Relaxed structures from a DFT study of an In vacancy near the interface of Al2O3 on As-terminated In0.5Ga0.5As(001)

They can include metastable forms and reference structures, such as a clean host or a free molecule. Learned potentials proposed many of the starting structures, and made any amorphous part.

A periodic cell (Al116As112Ga48H8In47O162, charge -2, net moment 1 μB), relaxed in HSE06:
493
Lattice="11.849 11.7451 0 -11.849 11.7451 0 -0.5169 -0.4714 31.2563" pbc="T T T"
As 4.143 4.693 0.205
As -10.905 12.457 0.235
As 0.915 12.463 0.216
As -3.894 13.784 0.247
As 7.942 13.805 0.242
As 4.153 16.443 0.198
As -3.703 7.692 0.305
As -3.726 19.478 0.275
As -1.202 4.775 0.406
H 5.238 5.731 0.4
As -1.193 16.578 0.4
H 5.259 17.471 0.388
As 0.656 6.446 0.526
As 0.668 18.252 0.511
As -8.379 9.33 0.632
As 3.451 9.322 0.628
As -2.213 9.631 0.703
As 9.606 9.684 0.662
In -0.051 2.713 1.611
In -6.053 8.693 1.558
In 5.774 8.703 1.571
Ga 2.626 11.434 1.611
Ga -9.176 11.454 1.627
In -0.048 14.489 1.562
In -6.121 14.661 1.691
In 5.728 14.654 1.698
Ga -3.302 11.711 1.768
Ga 8.549 11.741 1.798
Ga 2.612 5.662 1.941
Ga -2.835 5.861 1.902
Ga 2.632 17.454 1.9
Ga -2.842 17.668 1.874
In -0.141 20.372 1.917
In -0.179 8.489 2.005
As -7.717 13.033 3.016
As 4.085 13.034 3.004
As -4.466 4.363 3.147
As -1.752 13.118 3.117
As -4.465 16.143 3.115
As 4.181 7.163 3.188
As -4.575 10.123 3.213
As 7.237 10.159 3.211
As 10.095 13.111 3.171
As 4.19 18.927 3.182
As 1.439 4.041 3.337
As 1.385 10.082 3.318
As 1.413 15.853 3.289
As 1.393 21.904 3.336
As -1.711 19.034 3.517
As -1.692 7.11 3.635
In -6.173 11.636 4.631
In 5.613 11.633 4.634
Ga -3.157 14.561 4.596
In 5.714 5.697 4.711
Ga 2.776 8.572 4.714
In -0.263 11.584 4.675
Ga 2.836 14.457 4.687
Ga 8.703 14.557 4.676
In 5.716 17.449 4.694
Ga 2.814 20.395 4.682
Ga -3.185 8.678 4.786
Ga 8.664 8.77 4.792
In 11.706 11.726 4.795
Ga -9.025 14.348 4.77
In -0.125 17.394 4.771
In -0.123 5.408 4.968
As 4.103 10.122 6.147
As -7.714 10.162 6.141
As 1.41 13.014 6.13
As -4.528 13.089 6.084
As 7.259 13.067 6.07
As 4.164 4.201 6.161
As 1.451 7.098 6.211
As -4.563 7.178 6.187
As -1.805 10.146 6.207
As 10.044 10.236 6.192
As -1.819 15.983 6.16
As 4.155 15.951 6.165
As 1.439 18.941 6.17
As -4.561 18.97 6.16
As 1.293 1.524 6.343
As -1.786 3.954 6.431
Ga -9.128 11.677 7.54
Ga -3.161 5.669 7.613
In -0.194 8.594 7.615
In -6.132 8.698 7.628
In 5.721 8.698 7.647
Ga -3.179 11.636 7.604
Ga 2.748 11.561 7.645
Ga 8.692 11.734 7.625
In -6.1 14.515 7.639
In -0.178 14.515 7.59
In 5.751 14.512 7.644
Ga -3.174 17.505 7.619
Ga 2.779 17.458 7.607
In -0.191 20.454 7.602
Ga 2.746 5.596 7.717
As -1.724 1.64 8.775
As 1.253 4.013 8.841
As -4.584 4.299 9.12
As -1.796 7.147 9.103
As 4.135 7.173 9.066
As 1.39 10.087 9.102
As -10.447 10.188 9.065
As -4.516 10.16 9.089
As 7.339 10.203 9.069
As 4.13 13.047 9.104
As -7.711 13.062 9.1
As -1.785 13.073 9.068
As -4.523 16.03 9.095
As 1.393 16.008 9.068
As -1.798 18.979 9.078
As 4.106 18.956 9.066
In -0.221 0.079 10.343
Ga 2.734 2.909 10.447
In -0.109 5.58 10.417
Ga -3.109 2.816 10.45
Ga -3.142 8.677 10.543
Ga 8.704 8.753 10.549
In -0.198 11.594 10.536
Ga 2.765 14.549 10.538
Ga -3.128 14.567 10.523
In -0.23 17.469 10.529
Ga 2.735 20.419 10.524
In 5.712 5.754 10.571
Ga 2.774 8.596 10.555
In -6.102 11.625 10.568
In 5.755 11.612 10.591
In 5.661 17.507 10.571
As 1.388 1.424 11.938
As 10.116 10.288 11.934
As -1.766 4.231 11.997
As 4.131 4.264 12.044
As 1.348 7.127 11.975
As -4.561 7.225 12.003
As -7.676 10.078 11.982
As 4.177 10.062 11.991
As -1.775 10.157 12.041
As -4.486 13.141 12.014
As 1.368 13.118 11.991
As 7.371 13.162 11.986
As -1.769 15.972 12.044
As 1.355 18.934 11.993
As -4.532 18.996 11.997
As 4.101 16.007 12.063
Ga -9.081 11.628 13.271
Ga 2.79 11.595 13.312
Ga -3.181 5.705 13.374
Ga 8.766 11.746 13.449
Ga -3.19 17.48 13.4
In -0.198 20.479 13.424
In -0.174 2.808 13.543
Ga 2.682 5.683 13.478
In -0.18 8.632 13.468
Ga -3.091 11.723 13.478
In -6.061 14.6 13.522
In 5.796 14.594 13.516
Ga 2.655 17.439 13.492
In -6.109 8.658 13.566
In 5.752 8.652 13.576
In -0.171 14.545 13.589
As 1.421 10.233 14.811
As -10.425 10.27 14.801
As -7.714 13.016 14.779
As 4.145 13.014 14.788
As -1.862 18.941 14.829
As -1.879 7.145 14.855
As 4.013 7.143 14.939
As -4.451 10.269 14.887
As 7.415 10.281 14.868
As 4.006 18.891 14.935
As -4.541 4.423 15.036
As -4.536 16.171 15.043
As -1.709 1.36 15.119
As 1.381 4.245 15.123
As -1.714 13.089 15.138
As 1.378 15.999 15.143
Ga -3.065 8.78 16.296
Ga 8.789 8.801 16.294
Ga -9.008 8.886 16.275
Ga 2.849 8.874 16.292
In -6.234 11.555 16.349
In 5.638 11.555 16.347
Ga -3.147 2.938 16.438
Ga -9.07 14.287 16.406
Ga 2.786 14.282 16.419
Ga -3.146 14.686 16.449
In -0.322 5.793 16.459
In -0.331 17.569 16.451
In 5.522 5.735 16.557
In -11.936 11.534 16.587
In -0.081 11.514 16.594
In 5.518 17.478 16.551
As -5.277 7.985 17.51
As 0.734 7.989 17.494
As 6.584 7.99 17.508
As 0.734 19.755 17.488
H -3.426 12.082 17.724
H 8.433 12.087 17.728
As -4.532 13.12 17.748
As -9.727 12.333 17.78
As 2.124 12.327 17.782
As 7.325 13.123 17.75
As -7.278 15.272 17.76
As 4.576 15.272 17.766
As -1.209 9.474 17.907
As -7.161 9.613 17.866
As 4.703 9.62 17.868
As -1.208 21.238 17.906
As -1.856 4.524 18.247
As -1.853 16.279 18.239
H 1.042 7.683 18.946
H 1.052 19.449 18.937
Al 3.01 3.961 19.44
Al 3.012 15.71 19.442
O -2.246 11.523 19.745
O 9.6 11.522 19.749
O 1.412 4.673 19.76
O -4.962 5.909 19.832
O 1.414 16.421 19.759
O -4.962 17.655 19.829
Al -0.167 3.761 19.863
Al -4.93 7.852 19.903
Al 6.921 7.852 19.902
Al -0.165 15.51 19.86
O -0.006 1.973 19.97
Al -3.206 5.721 19.976
O -0.005 13.722 19.967
Al -3.206 17.467 19.974
Al -10.281 12.807 20.074
Al 1.566 12.806 20.076
O -4.903 9.622 20.194
O 6.947 9.619 20.199
Al -4.38 13.495 20.171
Al 7.468 13.495 20.174
O -7.331 12.11 20.324
O 4.511 12.111 20.325
O -3.073 7.496 20.404
O -3.069 19.241 20.402
Al -1.448 1.065 20.505
O -2.718 2.345 20.529
Al -3.517 10.683 20.511
Al 8.329 10.683 20.516
Al -1.448 12.812 20.502
O -2.718 14.094 20.523
O 3.827 5.173 20.564
Al -6.226 10.829 20.606
Al 5.616 10.824 20.595
O 3.828 16.919 20.567
O -9.101 14.255 20.663
O 2.747 14.257 20.669
O -5.739 14.545 20.71
O 6.109 14.545 20.711
Al -7.343 13.725 20.752
Al 4.507 13.725 20.754
Al -6.366 5.756 20.878
Al 5.482 5.755 20.875
O -4.726 11.922 20.932
O 7.116 11.921 20.928
Al 2.138 5.846 21.047
Al 2.139 17.594 21.048
O -6.391 7.521 21.09
O 5.456 7.519 21.086
O -10.723 11.635 21.279
O 1.12 11.633 21.278
O 2.638 7.528 21.405
O 2.641 19.275 21.407
O -0.697 3.873 21.595
O -3.099 4.968 21.608
O 0.399 6.391 21.605
O -0.698 15.624 21.59
O -3.101 16.714 21.606
O 0.401 18.14 21.605
Al -2.014 8.26 21.664
Al -2.011 20.006 21.662
O -0.311 8.892 21.847
O -0.309 20.64 21.846
O -2.715 9.891 21.876
O 9.136 9.89 21.878
Al -2.508 3.332 22.02
Al -7.7 8.328 22.009
Al 4.148 8.326 22.005
O -7.107 10.045 22.014
O 4.736 10.043 22.007
Al -2.508 15.079 22.017
O -1.348 0.753 22.284
O -1.353 12.502 22.282
O -5.6 5.133 22.406
Al 1.085 7.86 22.382
Al -11.205 10.41 22.366
Al 0.64 10.407 22.365
O -5.601 16.878 22.403
Al 1.087 19.609 22.383
O 1.999 4.77 22.504
O -7.424 14.41 22.495
O 4.425 14.41 22.496
Al -5.66 15.076 22.46
Al 6.189 15.077 22.461
O 1.997 16.514 22.502
Al 0.2 4.989 22.633
Al 0.199 16.736 22.631
Al 2.723 3.201 22.723
O -4.043 14.307 22.657
O 7.805 14.307 22.658
Al 2.718 14.941 22.714
Al -3.919 5.899 22.924
Al -3.921 17.646 22.922
O -2.58 7.179 22.989
O -9.918 9.41 23.025
O 1.926 9.407 23.025
O -2.577 18.923 22.986
Al -2.118 10.867 23.22
Al 9.735 10.864 23.223
Al -0.423 1.855 23.329
O 1.25 2.437 23.298
Al -0.427 13.601 23.329
O 1.246 14.178 23.295
Al -7.048 10.985 23.578
Al 4.798 10.985 23.571
O -1.734 3.007 23.676
O -7.742 7.729 23.714
O 4.106 7.728 23.711
O -1.733 14.759 23.673
O -0.445 10.737 23.818
O -5.952 12.499 23.752
O 5.896 12.499 23.752
O -0.442 22.48 23.821
O -3.377 11.778 24.024
O 8.469 11.776 24.018
Al -4.376 13.239 24.025
Al 7.473 13.237 24.024
O 1.244 7.304 24.079
O -8.303 12.263 24.116
O 3.543 12.263 24.112
O 1.243 19.056 24.08
O -4.763 7.044 24.243
O -4.762 18.796 24.236
O -0.396 5.176 24.32
O -5.725 14.901 24.312
O 6.123 14.902 24.314
O -0.395 16.925 24.318
O -3.524 4.859 24.389
O -5.715 10.017 24.375
O 6.13 10.013 24.366
Al -7.207 13.692 24.436
Al 4.639 13.693 24.433
O -3.527 16.607 24.388
O -2.805 9.443 24.518
O 9.045 9.444 24.517
O 3.231 3.297 24.608
Al -3.047 7.722 24.628
Al -9.266 8.578 24.555
Al 2.582 8.575 24.552
O 3.226 15.04 24.606
Al -3.045 19.468 24.623
Al -6.463 7.179 24.785
Al 5.388 7.18 24.781
O -8.079 9.972 24.846
O 3.767 9.972 24.84
Al -1.88 4.29 24.904
Al -1.88 16.043 24.902
O -0.004 1.396 24.996
Al -4.135 10.454 24.963
Al 7.709 10.452 24.953
O -0.011 13.142 24.997
Al -5.168 4.64 25.1
Al -5.167 16.38 25.102
Al 1.544 2.389 25.2
Al 1.542 14.134 25.198
O 5.111 5.476 25.259
Al 0.826 6.098 25.314
O 5.106 17.22 25.259
Al 0.822 17.853 25.313
Al -11.969 11.464 25.399
Al -0.124 11.464 25.397
Al 3.028 11.449 25.665
Al -8.818 11.451 25.669
Al 3.597 4.609 25.807
O -3.953 13.414 25.818
O 7.897 13.414 25.814
Al 3.591 16.353 25.803
O 2.479 5.899 25.935
O -10.484 10.739 25.93
O 1.361 10.738 25.926
O 2.473 17.643 25.934
O -2.275 6.992 25.963
Al -6.526 9.842 25.992
Al 5.319 9.843 25.985
O -2.269 18.733 25.954
O 0.997 3.676 26.235
O 0.994 15.417 26.234
O -6.522 8.084 26.314
O 5.325 8.085 26.31
O 2.235 8.435 26.307
O -9.378 13.047 26.278
O 2.468 13.044 26.275
O -6.904 13.727 26.26
O 4.942 13.727 26.257
O 2.235 20.179 26.31
O -1.985 15.199 26.449
O -1.984 3.452 26.453
O -1.515 11.798 26.486
O 10.336 11.802 26.484
Al -2.329 1.67 26.615
O -4.731 10.232 26.597
O 7.111 10.238 26.587
Al -2.326 13.415 26.612
O 6.821 15.85 26.748
Al -5.294 14.085 26.771
Al 6.554 14.087 26.764
O -5.029 15.847 26.751
O 0.305 6.716 26.891
O -7.422 11.111 26.87
O 4.421 11.108 26.867
O 0.301 18.466 26.893
Al -1.258 19.297 27.248
Al -1.252 7.544 27.251
O -0.699 9.248 27.269
Al 1.143 9.552 27.334
O -0.698 20.998 27.265
Al 1.145 21.297 27.337
O 3.505 15.599 27.448
O 3.509 3.855 27.451
Al 2.147 6.98 27.471
Al -8.348 13.78 27.539
Al 3.5 13.779 27.535
Al 2.146 18.723 27.474
Al 1.117 3.655 27.972
Al 5.205 7.613 28.046
Al -1.212 10.824 27.992
Al 10.638 10.828 27.989
Al 1.117 15.402 27.97
Al -6.641 7.612 28.05
O 3.835 6.521 28.245
Al 7.7 10.009 28.25
O 3.837 18.265 28.243
Al -2.151 3.703 28.322
Al -5.086 4.85 28.348
Al -4.149 10.009 28.265
Al -2.151 15.452 28.313
Al -5.089 16.595 28.349
O -2.472 1.931 28.378
O -5.258 6.582 28.436
O 6.59 6.584 28.427
O -3.439 8.458 28.407
O 8.418 8.458 28.373
O -11.371 11.127 28.368
O 0.479 11.123 28.364
O -2.469 13.679 28.375
O -4.946 13.77 28.433
O 6.9 13.764 28.424
O 1.861 2.126 28.612
O 1.787 8.447 28.646
Al -7.091 11.216 28.637
Al 4.757 11.215 28.634
O 1.86 13.87 28.611
O 1.788 20.193 28.649
O -0.485 4.093 28.678
O 1.683 5.292 28.7
O -2.793 11.112 28.713
O 9.052 11.114 28.702
O -0.486 15.841 28.675
O 1.682 17.04 28.694
O -3.38 4.912 28.757
O -1.492 6.745 28.837
O -7.137 9.155 28.773
O 4.708 9.154 28.771
O -3.381 16.659 28.754
O -1.497 18.494 28.832
O -7.386 13.08 28.893
O 4.462 13.079 28.89
Al 3.618 4.886 28.98
O -5.296 11.167 29.001
O 6.552 11.162 28.996
Al 3.623 16.631 28.975
Al -3.397 6.853 29.126
Al -3.4 18.605 29.112
O -8.86 11.035 29.177
O 2.988 11.036 29.179
Al -3.851 12.544 29.211
Al 7.991 12.542 29.209
O -6.419 15.841 29.21
O 5.429 15.838 29.202
Al -0.084 5.711 29.375
Al -10.288 12.198 29.358
Al 1.561 12.197 29.35
Al -0.086 17.462 29.367
Al -8.779 9.274 29.584
Al 3.068 9.274 29.582
Al -6.178 14.098 29.708
Al 5.673 14.096 29.702
H -2.24 9.338 30.546
H -2.351 21.185 30.488

A periodic cell (Al116As112Ga48H8In47O162, charge -3), relaxed in HSE06:
493
Lattice="11.849 11.7451 0 -11.849 11.7451 0 -0.5169 -0.4714 31.2563" pbc="T T T"
As 4.148 4.704 0.201
As -10.913 12.478 0.228
As 0.935 12.474 0.226
As -3.9 13.804 0.238
As 7.942 13.813 0.24
As 4.146 16.45 0.192
As -3.716 7.733 0.277
As -3.72 19.486 0.276
As -1.191 4.812 0.397
H 5.25 5.737 0.389
As -1.19 16.583 0.4
H 5.254 17.476 0.378
As 0.673 6.48 0.519
As 0.667 18.262 0.516
As -8.395 9.342 0.63
As 3.47 9.349 0.633
As -2.225 9.673 0.669
As 9.611 9.693 0.663
In -0.044 2.742 1.612
In -6.069 8.714 1.559
In 5.786 8.717 1.584
Ga -9.194 11.465 1.628
Ga 2.654 11.461 1.626
In -0.045 14.497 1.569
In -6.131 14.665 1.7
In 5.733 14.678 1.703
Ga -3.315 11.735 1.761
Ga 8.566 11.758 1.812
Ga 2.621 5.678 1.94
Ga -2.841 5.909 1.875
Ga 2.632 17.464 1.901
Ga -2.841 17.673 1.876
In -0.145 20.38 1.93
In -0.166 8.555 1.955
As -7.744 13.05 3.019
As 4.118 13.043 3.023
As -4.457 4.396 3.12
As -1.754 13.126 3.117
As -4.466 16.148 3.117
As 4.191 7.178 3.189
As -4.594 10.158 3.203
As 7.254 10.169 3.22
As 10.098 13.147 3.171
As 4.185 18.937 3.184
As 1.427 4.087 3.336
As 1.401 10.107 3.314
As 1.423 15.856 3.293
As 1.382 21.92 3.346
As -1.71 19.032 3.524
As -1.695 7.204 3.566
In -6.2 11.651 4.634
Ga -3.159 14.564 4.6
In 5.712 5.703 4.716
Ga 2.786 8.592 4.718
In -0.257 11.595 4.676
In 5.669 11.666 4.672
Ga 2.855 14.465 4.694
Ga 8.753 14.653 4.687
In 5.729 17.465 4.686
Ga 2.807 20.404 4.685
Ga -3.196 8.711 4.767
Ga 8.673 8.775 4.808
In 11.685 11.745 4.805
Ga -9.058 14.37 4.773
In -0.119 17.394 4.777
In -0.197 5.483 4.909
As 4.128 10.137 6.147
As 1.423 13.018 6.133
As -4.536 13.092 6.084
As 7.341 13.087 6.087
As 4.156 4.206 6.16
As 1.445 7.107 6.18
As -4.557 7.203 6.173
As -7.731 10.17 6.153
As -1.803 10.155 6.204
As 10.049 10.236 6.213
As 4.185 15.95 6.167
As -1.816 15.98 6.164
As 1.448 18.936 6.177
As -4.559 18.968 6.168
As 1.273 1.539 6.359
As -1.684 3.973 6.403
Ga -3.108 5.649 7.522
In -0.185 8.594 7.608
In -6.134 8.698 7.618
Ga -3.181 11.636 7.602
Ga 2.767 11.565 7.649
Ga -9.157 11.675 7.556
In -6.114 14.513 7.64
In -0.171 14.513 7.593
In 5.798 14.509 7.643
Ga -3.174 17.502 7.626
Ga 2.8 17.451 7.605
In -0.18 20.452 7.612
Ga 2.719 5.596 7.705
In 5.722 8.695 7.661
Ga 8.756 11.749 7.708
As -1.592 1.589 8.82
As 1.235 3.999 8.83
As -4.503 4.275 9.102
As -1.797 7.142 9.079
As 4.121 7.163 9.06
As 1.399 10.088 9.099
As -10.45 10.172 9.1
As -4.516 10.156 9.087
As 7.347 10.184 9.08
As 4.156 13.048 9.101
As -7.72 13.055 9.104
As -1.784 13.071 9.068
As -4.529 16.023 9.098
As 1.407 16.002 9.07
As 4.133 18.934 9.072
As -1.795 18.97 9.086
In -0.288 -0.005 10.412
Ga -3.047 2.725 10.43
Ga 2.702 2.883 10.448
In -0.13 5.566 10.406
Ga -3.134 8.663 10.528
In -0.194 11.588 10.533
Ga 2.784 14.539 10.536
Ga -3.132 14.559 10.524
In -0.224 17.457 10.53
In 5.713 17.462 10.539
Ga 2.749 20.395 10.519
In 5.689 5.736 10.569
Ga 2.77 8.587 10.556
Ga 8.693 8.727 10.567
In -6.107 11.614 10.565
In 5.767 11.597 10.598
As -10.472 13.122 11.944
As -1.764 4.201 11.998
As 4.111 4.241 12.044
As 1.341 7.11 11.97
As -4.548 7.208 11.996
As -7.671 10.062 11.987
As -1.773 10.148 12.036
As 4.176 10.051 11.995
As 10.103 10.207 12.004
As -4.489 13.13 12.016
As 1.377 13.109 11.99
As 7.381 13.143 11.997
As -1.768 15.96 12.047
As 1.367 18.912 12
As -4.549 18.965 12.004
As 4.126 15.996 12.055
Ga -9.079 11.611 13.278
Ga 2.79 11.582 13.315
Ga -3.171 5.684 13.366
Ga -3.197 17.459 13.405
In -0.164 2.788 13.54
Ga 2.675 5.669 13.478
In -0.18 8.619 13.464
Ga -3.09 11.71 13.474
Ga 8.759 11.716 13.462
In -6.072 14.584 13.519
In 5.803 14.57 13.515
Ga 2.673 17.419 13.487
In -0.19 20.426 13.463
In -6.1 8.636 13.557
In 5.747 8.636 13.58
In -0.165 14.532 13.587
As -10.419 10.245 14.813
As 1.419 10.22 14.814
As -7.712 12.997 14.788
As 4.145 13 14.795
As -1.878 7.132 14.855
As 4.006 7.126 14.947
As -4.447 10.252 14.885
As 7.407 10.258 14.887
As -1.869 18.902 14.854
As 4.015 18.875 14.94
As -4.536 4.408 15.035
As -4.545 16.15 15.047
As -1.705 1.34 15.122
As 1.382 4.227 15.131
As -1.712 13.077 15.137
As 1.386 15.982 15.144
Ga -3.06 8.766 16.295
Ga 8.788 8.778 16.304
Ga -9.002 8.867 16.285
Ga 2.844 8.858 16.299
In -6.227 11.537 16.348
Ga -3.145 2.919 16.43
In 5.631 11.537 16.355
Ga -9.07 14.269 16.413
Ga 2.785 14.265 16.422
Ga -3.148 14.669 16.445
In -0.322 5.779 16.458
In -0.326 17.54 16.462
In 5.518 5.718 16.563
In -11.935 11.516 16.591
In -0.083 11.5 16.596
In 5.528 17.461 16.552
As -5.273 7.974 17.513
As 0.729 7.976 17.501
As 6.574 7.975 17.517
As 0.735 19.732 17.497
H -3.42 12.068 17.728
H 8.431 12.072 17.73
As 7.324 13.109 17.75
As -9.729 12.319 17.79
As 2.12 12.314 17.79
As -4.528 13.104 17.75
As -7.279 15.252 17.775
As 4.573 15.257 17.775
As -1.212 9.463 17.912
As -7.155 9.602 17.874
As 4.695 9.605 17.881
As -1.205 21.217 17.914
As -1.859 4.517 18.249
As -1.857 16.264 18.249
H 1.048 19.423 18.947
H 1.038 7.67 18.953
Al 3.006 3.96 19.442
Al 3.009 15.707 19.443
O 1.409 4.672 19.762
O -4.961 5.904 19.836
O -2.247 11.519 19.75
O 9.599 11.518 19.753
O 1.411 16.418 19.762
O -4.962 17.649 19.837
Al -0.171 3.759 19.864
Al -4.928 7.848 19.903
Al 6.919 7.847 19.906
Al -0.168 15.504 19.864
O -0.008 1.971 19.974
Al -3.205 5.716 19.976
O -0.004 13.716 19.975
Al -3.205 17.463 19.977
Al -10.284 12.803 20.079
Al 1.567 12.801 20.081
O -4.902 9.617 20.198
O 6.946 9.615 20.202
Al -4.377 13.489 20.17
Al 7.469 13.49 20.169
O -7.331 12.113 20.323
O 4.508 12.112 20.327
O -3.071 7.491 20.405
O -3.072 19.237 20.406
Al -1.449 1.062 20.507
O -2.72 2.341 20.532
Al -3.518 10.679 20.514
Al 8.326 10.68 20.518
Al -1.447 12.807 20.507
O -2.717 14.087 20.53
O 3.825 5.172 20.566
Al -6.231 10.825 20.595
Al 5.612 10.821 20.591
O 3.826 16.919 20.567
Al -7.339 13.732 20.738
Al 4.509 13.729 20.745
O -9.106 14.255 20.675
O 2.744 14.257 20.676
O -5.731 14.545 20.709
O 6.114 14.544 20.71
Al -6.367 5.753 20.878
Al 5.481 5.751 20.878
O -4.729 11.917 20.932
O 7.113 11.918 20.928
Al 2.136 5.846 21.048
Al 2.137 17.594 21.047
O -6.392 7.517 21.091
O 5.455 7.516 21.092
O -10.728 11.634 21.286
O 1.121 11.631 21.286
O 2.637 7.528 21.408
O 2.638 19.275 21.406
O -0.698 3.871 21.597
O -3.1 4.965 21.61
O 0.398 6.39 21.608
O -0.697 15.619 21.595
O -3.099 16.711 21.61
O 0.399 18.138 21.605
Al -2.013 8.257 21.663
Al -2.014 20.005 21.663
O -0.312 20.639 21.849
O -0.311 8.89 21.85
O -2.714 9.888 21.879
O 9.133 9.889 21.881
Al -2.509 3.33 22.023
Al -7.701 8.327 22.006
Al 4.147 8.325 22.007
O -7.112 10.044 22.007
O 4.734 10.043 22.008
Al -2.508 15.075 22.021
O -1.35 0.751 22.287
O -1.351 12.497 22.287
O -5.601 5.131 22.407
Al 1.084 7.858 22.386
Al -11.21 10.408 22.37
Al 0.639 10.404 22.37
O -5.601 16.875 22.407
Al 1.085 19.607 22.382
O 2 4.768 22.503
O -7.42 14.41 22.489
O 4.427 14.41 22.492
Al -5.658 15.073 22.459
Al 6.189 15.074 22.461
O 1.999 16.515 22.502
Al 0.201 4.986 22.634
Al 0.201 16.734 22.632
Al 2.722 3.194 22.706
O -4.042 14.305 22.662
O 7.805 14.306 22.663
Al 2.719 14.939 22.705
Al -3.92 5.897 22.923
Al -3.921 17.644 22.923
O -2.581 7.177 22.989
O -9.922 9.409 23.026
O 1.926 9.405 23.029
O -2.578 18.923 22.988
Al -2.117 10.863 23.224
Al 9.732 10.865 23.225
Al -0.424 1.856 23.329
O 1.248 2.438 23.293
Al -0.425 13.6 23.329
O 1.247 14.182 23.293
Al -7.051 10.985 23.572
Al 4.797 10.985 23.572
O -1.735 3.008 23.679
O -7.744 7.73 23.712
O 4.105 7.728 23.713
O -1.733 14.755 23.677
O -0.446 10.731 23.824
O -5.953 12.497 23.756
O 5.895 12.499 23.757
O -0.446 22.478 23.825
O -3.38 11.775 24.022
O 8.467 11.776 24.021
Al -4.377 13.237 24.028
Al 7.471 13.238 24.029
O 1.243 7.303 24.081
O -8.305 12.265 24.11
O 3.542 12.264 24.111
O 1.242 19.054 24.077
O -4.765 7.044 24.243
O -4.764 18.793 24.238
O -0.397 5.176 24.319
O -5.725 14.9 24.312
O 6.121 14.903 24.313
O -0.397 16.925 24.317
O -3.526 4.859 24.388
O -5.72 10.011 24.366
O 6.129 10.012 24.366
Al -7.21 13.694 24.433
Al 4.637 13.694 24.433
O -3.526 16.606 24.388
O -2.808 9.441 24.518
O 9.042 9.444 24.519
O 3.231 3.296 24.602
Al -3.047 7.719 24.627
Al -9.268 8.578 24.554
Al 2.582 8.574 24.556
O 3.227 15.041 24.603
Al -3.048 19.467 24.625
Al -6.465 7.181 24.783
Al 5.387 7.18 24.782
O -8.082 9.974 24.841
O 3.767 9.973 24.842
Al -1.882 4.293 24.906
Al -1.88 16.04 24.904
O -0.001 1.398 24.994
Al -4.142 10.451 24.956
Al 7.706 10.452 24.955
O -0.003 13.14 24.993
Al -5.171 4.641 25.099
Al -5.169 16.381 25.1
Al 1.546 2.393 25.194
Al 1.545 14.136 25.195
O 5.109 5.475 25.256
Al 0.825 6.096 25.316
O 5.103 17.221 25.256
Al 0.82 17.851 25.312
Al -11.971 11.468 25.401
Al -0.121 11.465 25.4
Al -8.82 11.453 25.665
Al 3.029 11.452 25.666
Al 3.594 4.608 25.803
O -3.953 13.415 25.817
O 7.894 13.417 25.817
Al 3.589 16.355 25.802
O 2.48 5.902 25.934
O -10.485 10.742 25.928
O 1.364 10.741 25.93
O 2.472 17.646 25.931
O -2.268 6.986 25.956
Al -6.531 9.844 25.986
Al 5.318 9.843 25.986
O -2.272 18.733 25.956
O 1 3.683 26.227
O 0.993 15.42 26.23
O -6.527 8.087 26.309
O 5.324 8.086 26.309
O 2.235 8.436 26.311
O -9.378 13.05 26.272
O 2.47 13.048 26.275
O -6.906 13.729 26.257
O 4.94 13.732 26.257
O 2.233 20.182 26.308
O -1.986 3.455 26.455
O -1.513 11.804 26.485
O 10.335 11.808 26.485
O -1.985 15.2 26.451
Al -2.333 1.675 26.62
O -4.739 10.238 26.589
O 7.11 10.238 26.588
Al -2.329 13.418 26.616
O -5.028 15.849 26.748
O 6.819 15.853 26.747
Al -5.296 14.088 26.768
Al 6.551 14.091 26.767
O 0.304 6.721 26.89
O -7.425 11.114 26.865
O 4.424 11.114 26.865
O 0.299 18.47 26.887
Al -1.255 7.549 27.249
Al -1.26 19.299 27.248
O -0.698 9.253 27.264
Al 1.145 9.554 27.338
O -0.701 21.002 27.263
Al 1.143 21.301 27.336
O 3.507 3.857 27.448
O 3.5 15.603 27.447
Al 2.145 6.98 27.475
Al -8.35 13.782 27.537
Al 3.499 13.783 27.537
Al 2.141 18.726 27.473
Al 1.119 3.663 27.966
Al -6.647 7.616 28.047
Al 5.205 7.615 28.047
Al -1.213 10.827 27.989
Al 10.636 10.831 27.991
Al 1.117 15.408 27.967
O 3.836 6.523 28.244
O 3.832 18.269 28.239
Al -2.152 3.709 28.329
Al -5.089 4.858 28.345
Al -4.15 10.01 28.253
Al 7.699 10.013 28.252
Al -2.151 15.454 28.319
Al -5.087 16.6 28.346
O -2.473 1.937 28.382
O -5.261 6.59 28.426
O 6.592 6.588 28.425
O -3.428 8.46 28.371
O 8.42 8.462 28.372
O -11.372 11.13 28.364
O 0.475 11.127 28.367
O -2.471 13.681 28.378
O -4.949 13.767 28.427
O 6.899 13.767 28.424
O 1.86 2.13 28.605
O 1.788 8.451 28.649
Al -7.094 11.218 28.633
Al 4.757 11.221 28.633
O 1.857 13.875 28.608
O 1.784 20.196 28.646
O -0.483 4.098 28.67
O 1.683 5.298 28.693
O -2.797 11.116 28.702
O 9.05 11.119 28.701
O -0.486 15.843 28.675
O 1.677 17.047 28.69
O -3.383 4.921 28.752
O -1.493 6.75 28.834
O -7.144 9.159 28.768
O 4.708 9.158 28.766
O -3.381 16.662 28.754
O -1.496 18.496 28.832
O -7.387 13.082 28.89
O 4.461 13.084 28.89
Al 3.62 4.889 28.978
O -5.298 11.163 28.996
O 6.55 11.164 28.996
Al 3.62 16.636 28.975
Al -3.397 6.864 29.119
Al -3.398 18.61 29.117
O -8.864 11.04 29.17
O 2.986 11.04 29.17
Al -3.857 12.545 29.212
Al 7.989 12.547 29.216
O -6.418 15.842 29.201
O 5.427 15.843 29.197
Al -0.089 5.713 29.381
Al -10.291 12.203 29.357
Al 1.56 12.202 29.352
Al -0.089 17.462 29.376
Al -8.786 9.28 29.584
Al 3.07 9.28 29.583
Al -6.179 14.102 29.707
Al 5.673 14.103 29.707
H -2.297 9.406 30.502
H -2.33 21.182 30.491
